DFT (PBE) predicts that a free-standing 2D crystal of SnPt$_2$SSe$_5$ has a lattice parameter a of 3.755 Å, a unit cell dimension b of 19.42 Å, an average nearest-neighbor distance ⟨d$_{NN}$⟩ of 2.513 Å, a thickness t measured between outermost atomic centres of 3.034 Å, a shortest S–X distance (X in the first shell) of 2.408 Å and a distance from sulfur to the furthest atom in its first coordination sphere of 2.446 Å.